With r2SCAN+rVV10, we obtain for RbHf2Br9 (rubidium hafnium bromide) in #13 (at a temperature of 300 K) a frequency ω at which the normalized cumulative κL of 100 nm grains reaches 50% of 19 cm-1 and a frequency ω at which the normalized cumulative κL of 100 nm grains reaches 90% of 168 cm-1.

Calculations on Y3AlO6 (yttrium aluminum oxide) in #148 (at a temperature of 300 K) with r2SCAN yield a frequency ω at which the normalized cumulative κL of 100 nm grains reaches 50% of 92 cm-1 and a frequency ω at which the normalized cumulative κL of 100 nm grains reaches 90% of 210 cm-1.

Calculations on Ge2O3 in #148 (at a temperature of 300 K) with r2SCAN+rVV10 yield a frequency ω at which the normalized cumulative κL of 100 nm grains reaches 50% of 78 cm-1 and a frequency ω at which the normalized cumulative κL of 100 nm grains reaches 90% of 188 cm-1.

With r2SCAN, we obtain for ScGa2AlO6 in C2/c (at 600 K) a frequency ω at which the normalized cumulative κL of 100 nm grains reaches 50% of 91 cm-1 and a frequency ω at which the normalized cumulative κL of 100 nm grains reaches 90% of 283 cm-1.

Calculations on BaAgScS3 (barium silver scandium sulfide) in #11 (at a temperature of 300 K) with r2SCAN yield a frequency ω at which the normalized cumulative κL of 100 nm grains reaches 50% of 39 cm-1 and a frequency ω at which the normalized cumulative κL of 100 nm grains reaches 90% of 180 cm-1.

With r2SCAN, we obtain for beta-silver gallium oxide (at a temperature of 300 K) a frequency ω at which the normalized cumulative κL of 100 nm grains reaches 50% of 59 cm-1 and a frequency ω at which the normalized cumulative κL of 100 nm grains reaches 90% of 245 cm-1.

With r2SCAN+U+rVV10, we obtain for CoZrBr6 in C2/c (at 300 K) a frequency ω at which the normalized cumulative κL of 100 nm grains reaches 50% of 32 cm-1 and a frequency ω at which the normalized cumulative κL of 100 nm grains reaches 90% of 65 cm-1.

With r2SCAN+rVV10, we obtain for Sr3B2Se6 in C2/c (at 300 K) a frequency ω at which the normalized cumulative κL of 100 nm grains reaches 50% of 43 cm-1 and a frequency ω at which the normalized cumulative κL of 100 nm grains reaches 90% of 90 cm-1.

With r2SCAN+rVV10, we obtain for Ba3CeZrS6 (barium cerium zirconium sulfide) in #167 (at a temperature of 600 K) a frequency ω at which the normalized cumulative κL of 100 nm grains reaches 50% of 45 cm-1 and a frequency ω at which the normalized cumulative κL of 100 nm grains reaches 90% of 133 cm-1.

With r2SCAN, we obtain for BaAgCrSe3 (barium silver chromium selenide) in #11 (at a temperature of 300 K) a frequency ω at which the normalized cumulative κL of 100 nm grains reaches 50% of 33 cm-1 and a frequency ω at which the normalized cumulative κL of 100 nm grains reaches 90% of 141 cm-1.

Calculations on ordered Ba2AuAs0.5P0.5 in #10 (at a temperature of 300 K) with r2SCAN+rVV10 yield a frequency ω at which the normalized cumulative κL of 100 nm grains reaches 50% of 34 cm-1 and a frequency ω at which the normalized cumulative κL of 100 nm grains reaches 90% of 81 cm-1.

Calculations on SrGeOS in #57 (at a temperature of 300 K) with r2SCAN yield a frequency ω at which the normalized cumulative κL of 100 nm grains reaches 50% of 64 cm-1 and a frequency ω at which the normalized cumulative κL of 100 nm grains reaches 90% of 169 cm-1.

Calculations on Zn2SiO5 in #44 (at a temperature of 600 K) with r2SCAN yield a frequency ω at which the normalized cumulative κL of 100 nm grains reaches 50% of 55 cm-1 and a frequency ω at which the normalized cumulative κL of 100 nm grains reaches 90% of 119 cm-1.

Calculations on PbFeP2O7 in P21/c (at 600 K) with r2SCAN+U yield a frequency ω at which the normalized cumulative κL of 100 nm grains reaches 50% of 44 cm-1 and a frequency ω at which the normalized cumulative κL of 100 nm grains reaches 90% of 328 cm-1.

Calculations on SrBiCuSe3 (strontium bismuth copper selenide) in #11 (at a temperature of 300 K) with r2SCAN+rVV10 yield a frequency ω at which the normalized cumulative κL of 100 nm grains reaches 50% of 34 cm-1 and a frequency ω at which the normalized cumulative κL of 100 nm grains reaches 90% of 107 cm-1.

With r2SCAN, we obtain for SrTaAsO6 in #149 (at a temperature of 600 K) a frequency ω at which the normalized cumulative κL of 100 nm grains reaches 50% of 67 cm-1 and a frequency ω at which the normalized cumulative κL of 100 nm grains reaches 90% of 176 cm-1.

Calculations on CrSnSe3 in P21/m (at 300 K) with r2SCAN+rVV10 yield a frequency ω at which the normalized cumulative κL of 100 nm grains reaches 50% of 49 cm-1 and a frequency ω at which the normalized cumulative κL of 100 nm grains reaches 90% of 113 cm-1.

Calculations on CaHfN2 in R-3m (at 300 K) with r2SCAN yield a frequency ω at which the normalized cumulative κL of 100 nm grains reaches 50% of 143 cm-1 and a frequency ω at which the normalized cumulative κL of 100 nm grains reaches 90% of 310 cm-1.

Calculations on PdSiF6 in #148 (at a temperature of 600 K) with r2SCAN yield a frequency ω at which the normalized cumulative κL of 100 nm grains reaches 50% of 57 cm-1 and a frequency ω at which the normalized cumulative κL of 100 nm grains reaches 90% of 168 cm-1.

Calculations on LiSrC3O3N3 in #15 (at a temperature of 300 K) with r2SCAN yield a frequency ω at which the normalized cumulative κL of 100 nm grains reaches 50% of 67 cm-1 and a frequency ω at which the normalized cumulative κL of 100 nm grains reaches 90% of 171 cm-1.

Calculations on BaY2S4 (barium yttrium sulfide) in #63 (at a temperature of 300 K) with r2SCAN+rVV10 yield a frequency ω at which the normalized cumulative κL of 100 nm grains reaches 50% of 66 cm-1 and a frequency ω at which the normalized cumulative κL of 100 nm grains reaches 90% of 168 cm-1.

Calculations on SrAl2SiO3N2 in #19 (at a temperature of 300 K) with r2SCAN yield a frequency ω at which the normalized cumulative κL of 100 nm grains reaches 50% of 120 cm-1 and a frequency ω at which the normalized cumulative κL of 100 nm grains reaches 90% of 519 cm-1.

Calculations on GaNbO4 (gallium niobate) in #12 (at a temperature of 600 K) with r2SCAN yield a frequency ω at which the normalized cumulative κL of 100 nm grains reaches 50% of 96 cm-1 and a frequency ω at which the normalized cumulative κL of 100 nm grains reaches 90% of 421 cm-1.

Calculations on AgNiPd2O6 (silver nickel palladium oxide) in #12 (at a temperature of 300 K) with r2SCAN+U yield a frequency ω at which the normalized cumulative κL of 100 nm grains reaches 50% of 142 cm-1 and a frequency ω at which the normalized cumulative κL of 100 nm grains reaches 90% of 277 cm-1.

With r2SCAN+rVV10, we obtain for CsTbSiS4 in #19 (at a temperature of 300 K) a frequency ω at which the normalized cumulative κL of 100 nm grains reaches 50% of 43 cm-1 and a frequency ω at which the normalized cumulative κL of 100 nm grains reaches 90% of 148 cm-1.

With r2SCAN, we obtain for Na2PdS2 (sodium palladium sulfide) in #36 (at a temperature of 300 K) a frequency ω at which the normalized cumulative κL of 100 nm grains reaches 50% of 73 cm-1 and a frequency ω at which the normalized cumulative κL of 100 nm grains reaches 90% of 142 cm-1.

With r2SCAN+rVV10, we obtain for InCrSe3 (indium chromium selenide) in #62 (at a temperature of 600 K) a frequency ω at which the normalized cumulative κL of 100 nm grains reaches 50% of 48 cm-1 and a frequency ω at which the normalized cumulative κL of 100 nm grains reaches 90% of 90 cm-1.

With r2SCAN+rVV10, we obtain for KAlSiS4 in #82 (at a temperature of 300 K) a frequency ω at which the normalized cumulative κL of 100 nm grains reaches 50% of 81 cm-1 and a frequency ω at which the normalized cumulative κL of 100 nm grains reaches 90% of 337 cm-1.

With r2SCAN, we obtain for GaRuF6 in R-3 (at 300 K) a frequency ω at which the normalized cumulative κL of 100 nm grains reaches 50% of 89 cm-1 and a frequency ω at which the normalized cumulative κL of 100 nm grains reaches 90% of 208 cm-1.

With r2SCAN, we obtain for SrNb2O6 in C2/m (at 600 K) a frequency ω at which the normalized cumulative κL of 100 nm grains reaches 50% of 88 cm-1 and a frequency ω at which the normalized cumulative κL of 100 nm grains reaches 90% of 569 cm-1.

Calculations on Ga2AlTe3 (gallium aluminum telluride) in #12 (at a temperature of 300 K) with r2SCAN+rVV10 yield a frequency ω at which the normalized cumulative κL of 100 nm grains reaches 50% of 45 cm-1 and a frequency ω at which the normalized cumulative κL of 100 nm grains reaches 90% of 84 cm-1.

With r2SCAN+rVV10, we obtain for Sr3Ge2P4 in #14 (at a temperature of 600 K) a frequency ω at which the normalized cumulative κL of 100 nm grains reaches 50% of 52 cm-1 and a frequency ω at which the normalized cumulative κL of 100 nm grains reaches 90% of 96 cm-1.